Simulation summary

crystal  symmetry  system  theory  remark  theoretical band gap [eV]  experimental value
pyrite-type SiN₂  -  -1.2% (001) biaxial strain  PBEsol  -  5.19  -
Ta₂Ti₂CN  Imm2  -  HSE06  -  0.00  -
Pd₂AlSn₃  Pn-3m  -  MS2  -  0.00  -
copper aluminum telluride  R3m  -  HSE06  doubtful  0.27  CuAlTe2 (I-42d): band gap 2.06 eV (approximate)
L10 NiFe  P4/mmm  +1% biaxial strain in the (110) plane  LDA  -  0.00  -
Ir₃Ni  R-3m  -  HSE03  -  0.00  -
Al₄N₂PAs  P3m1  constrained to the Ga₄N₂PAs lattice  HSE06  -  0.00  -
LiTlS  P3m1  shear strain of +3.38% between the [0001] and [1-100] directions  HSEsol  -  1.78  -